Simulation summary

* CaHfRh4Si4 (P4/mmm, no. 123): DFT (r2SCAN) elastic constant (C11) 278 GPa, elastic constant (C12) 134 GPa, elastic constant (C13) 101 GPa, elastic constant (C33) 270 GPa, elastic constant (C44) 84.8 GPa, elastic constant (C66) 134 GPa
* YScPtCu (Amm2, no. 38): DFT (r2SCAN) electrons per atom (filled shells, Y 4d) 2.2, band centre from the Fermi level (filled shells, Y 4d) -2.39 eV, electrons per atom (filled shells, Sc 3d) 1.7, band centre from the Fermi level (filled shells, Sc 3d) -2.07 eV, electrons per atom (filled shells, Pt 5d) 9.0, band centre from the Fermi level (filled shells, Pt 5d) -3.68 eV